Computed values

Task: estimate the optB88-vdW result for a sheet of Bi5SbSe9.
Answer: formation enthalpy -0.27 eV atom⁻¹

Q: What does SCAN give for indium gallium sulfide (InGaS3) (R3c)?
A: The reciprocal of the direction-averaged inverse hole effective mass is 0.624 mₑ.